DFT results

Fe₂N₄Na₃ in P1̄; DFT (r2SCAN); V/N: 13.5 Å^3/atom
BaSe2 in C2/c; r2SCAN+rVV10; bulk modulus B0: 35 GPa
EuTl₃ in Pm3̄m; DFT-PBE; ΔHf: -0.28 eV per atom
CuLuSe₂ in P3m1; r2SCAN+D4; ρ: 7.49 g/cm3; energy relative to competing phases: 19 meV per atom [measured: CuLuSe2 (trigonal, P-3): density 7.35 g/cm³ (X-ray)]